DFT results

* tetragonal Co2NbB2 (I4/mmm): DFT-r2SCAN DOS within ~0.2 eV of E_F 0.547 states/eV per atom, orientationally averaged unscreened plasma frequency 5.441 eV, free-carrier plasma energy in the ab plane 4.446 eV, ħω_p,c 7.020 eV, orientation-averaged ρλ product 7.953 10⁻¹⁶ Ω m², (ρλ)_ab 10.48 10⁻¹⁶ Ω m²
* tetragonal CuRu2Co (P4/mmm): DFT-PBEsol volume 12.1 A^3/atom